DFT results

Compound	Space group	Functional	Remark	Mixing enthalpy with respect to P-43m Mg3HgTe4 and P-43m Mg3HgSe4 [meV per atom]
Mg3HgTe2Se2	Cmm2	MS2	doubtful: it includes the strain energy of another functional's geometry	14.67